crystal	space group	case	method	remark	ν_res for phonon scattering [THz]
zinc-blende silicon carbide	-	substitutional Mn impurity at the C site, +1 charge state with 2 unpaired electrons, Mn displaced to an interstitial-like position next to a vacancy	r²SCAN + T-matrix	not checked against measurements; the defect's scattering is probably a little low; a weak resonance can come from the cell's size; leaves out scattering by the defect's spin or reorientation	4.7
zincblende Ge₀.₅Si₀.₅	-	hafnium-on-germanium substitution (HfGe), ordered structure, neutral charge state, off-center Hf	r²SCAN + T-matrix	not checked against measurements; the real, disordered material conducts heat much less well	1.3
wurtzite BeO	#186	magnesium-on-beryllium substitution (MgBe), defect charge of -2	r²SCAN + T-matrix	not checked against measurements; the defect's scattering is probably a little low; a weak resonance can come from the cell's size	3.4
ZnInGaO₄	#160	tantalum-on-indium substitution (TaIn), ordered structure, +2 charge state	r²SCAN + T-matrix	not checked against measurements; the defect's scattering is probably a little low; a weak resonance can come from the cell's size; the real, disordered material conducts heat much less well	1.9
zincblende BAs	-	iron-on-boron substitution (FeB), defect charge of +1	r²SCAN + T-matrix	not checked against measurements	3.7
β-Ga2O3	C2/m	Er on Ga's site, octahedral Ga site, neutral	PBEsol (partly with r²SCAN force constants) + T-matrix	not checked against measurements	1.9
Si	-	zinc substitutional (ZnSi), defect charge of -2	PBEsol (partly with r²SCAN force constants) + T-matrix	not checked against measurements	2.6
MgO	-	nickel-on-magnesium substitution (NiMg), charge q = 0, 2S = 2	r²SCAN + T-matrix	not checked against measurements; leaves out scattering by the defect's spin or reorientation	6.1
alpha-Al2O3	R-3c	In on Al's site, charge -2, In relaxed off the site	r²SCAN + T-matrix	not checked against measurements; the defect's scattering is probably a little low; a weak resonance can come from the cell's size	3.3
C	Fd-3m	Ge on C's site, neutral	HSE06 (partly with r²SCAN force constants) + T-matrix	not checked against measurements	8.7
Ge	-	nickel interstitial (Niᵢ), charge-neutral	PBEsol (partly with r²SCAN force constants) + T-matrix	not checked against measurements; the host's gap nearly or wholly closes in this functional; rough, as an atom is too loosely held to be harmonic; sensitive to a small gap between the defect's levels	1.1
AlN	-	cadmium-on-aluminum substitution (CdAl), defect charge of -1	r²SCAN + T-matrix	not checked against measurements; the defect's scattering is probably a little low; a weak resonance can come from the cell's size	3.4
zincblende AlP	#216	antimony-on-phosphorus substitution (SbP), charge-neutral	PBEsol (partly with r²SCAN force constants) + T-matrix	not checked against measurements	2.2
GaAs	-	boron-on-gallium substitution (BGa), charge-neutral	HSE06 (partly with r²SCAN force constants) + T-matrix	not checked against measurements	3.8
InAs	-	lithium interstitial (Liᵢ), defect charge of +1	r²SCAN + T-matrix	not checked against measurements; the defect's scattering is probably a little low; a weak resonance can come from the cell's size; the host's gap nearly or wholly closes in this functional	2.4
GaN	-	barium-on-gallium substitution (BaGa), defect charge of -1	PBEsol (partly with r²SCAN force constants) + T-matrix	not checked against measurements; the defect's scattering is probably a little low; a weak resonance can come from the cell's size; from a small supercell, whose images affect the defect strongly	2.2
bixbyite In₂O₃	-	zinc interstitial (Znᵢ), defect charge of +2	PBEsol (partly with r²SCAN force constants) + T-matrix	not checked against measurements; the defect's scattering is probably a little low; a weak resonance can come from the cell's size	1.7
AlAs	-	hafnium-on-aluminum substitution (HfAl), defect charge of +1	r²SCAN + T-matrix	not checked against measurements; the defect's scattering is probably a little low; a weak resonance can come from the cell's size	1.8
ZnO	-	carbon-on-zinc substitution (CZn), charge state +2, C relaxed off-center	HSE06 (partly with r²SCAN force constants) + T-matrix	not checked against measurements; the defect's scattering is probably a little low; a weak resonance can come from the cell's size; rough, as an atom is too loosely held to be harmonic	1.2
wurtzite InN	P63mc	O on N's site, charge +1	PBEsol (partly with r²SCAN force constants) + T-matrix	not checked against measurements; the defect's scattering is probably a little low; a weak resonance can come from the cell's size; the host's gap nearly or wholly closes in this functional	5.4
c-BN	-	tin-on-boron substitution (SnB), defect charge of +1	r²SCAN + T-matrix	not checked against measurements; the defect's scattering is probably a little low; a weak resonance can come from the cell's size	5.4
InP	-	oxygen interstitial (Oᵢ), charge-neutral	HSE06 (partly with r²SCAN force constants) + T-matrix	not checked against measurements; rough, as an atom is too loosely held to be harmonic	0.97
GaP	-	fluorine interstitial (Fᵢ), defect charge of -1	HSE06 (partly with r²SCAN force constants) + T-matrix	not checked against measurements; the defect's scattering is probably a little low; a weak resonance can come from the cell's size	2.3